Calculated properties

HSE06 hybrid DFT run on c-boron nitride, B antisite on the N site (B_{N}), charge -1, spin 1/2, about C3v symmetry, nucleus: B with 3 N at 1.55 Å and 1 B at 1.73 Å, 1.73 Å from the atom with the most spin (remark: in a test radical the isotropic part was over 25% off the all-electron value) finished: smallest-magnitude principal value of the ¹¹B hyperfine tensor = 146 MHz, boron-11 HFC principal value (second largest in magnitude) = 146 MHz, principal ¹¹B hyperfine coupling constant with the largest absolute value = 235 MHz, core-polarization contribution to the ¹¹B isotropic hyperfine coupling constant = -32.9 MHz
HSE06 hybrid DFT run on MgO (space group Fm-3m), B on Mg's site next to Sc on Mg's site, charge +1, spin 1/2, about Cs symmetry, nucleus: B with 3 O at 1.53 to 1.54 Å and 3 Mg at 2.53 Å, part of the defect and with the most spin (remark: in a test radical the isotropic part was over 25% off the all-electron value) finished: smallest-magnitude principal value of the ¹¹B hyperfine tensor = 603 MHz, boron-11 HFC principal value (second largest in magnitude) = 603 MHz, principal ¹¹B hyperfine coupling constant with the largest absolute value = 717 MHz, core-polarization contribution to the ¹¹B isotropic hyperfine coupling constant = -35.4 MHz
HSE06 hybrid DFT run on zinc blende SiGe (space group F-43m), complex formed by a B-on-Ge substitution and interstitial F (B_{Ge}–F_{i}), an ordered alloy, charge -1, spin 1/2, about Cs symmetry, nucleus: B with 4 Si at 2.02 to 2.09 Å, part of the defect, 4.92 Å from the atom with the most spin (remark: this charge is never the stable one; probably depends on the cell's size; in a test radical the isotropic part was over 25% off the all-electron value) finished: smallest-magnitude principal value of the ¹¹B hyperfine tensor = 0.25 MHz, boron-11 HFC principal value (second largest in magnitude) = -0.29 MHz, principal ¹¹B hyperfine coupling constant with the largest absolute value = -0.29 MHz, core-polarization contribution to the ¹¹B isotropic hyperfine coupling constant = -0.06 MHz
HSE06 hybrid DFT run on 4H-SiC (space group P63mc), B on Si's site next to Be on Si's site, 4H polytype, charge 0, spin 1/2, on the hexagonal site of Si and the hexagonal site of Si, about C1 symmetry, nucleus: B with 4 C at 1.60 to 1.91 Å, part of the defect, 3.54 Å from the atom with the most spin (remark: the cell is far too small for this state; in a test radical the isotropic part was over 25% off the all-electron value) finished: smallest-magnitude principal value of the ¹¹B hyperfine tensor = -2.11 MHz, boron-11 HFC principal value (second largest in magnitude) = -3.51 MHz, principal ¹¹B hyperfine coupling constant with the largest absolute value = -3.67 MHz, core-polarization contribution to the ¹¹B isotropic hyperfine coupling constant = -0.48 MHz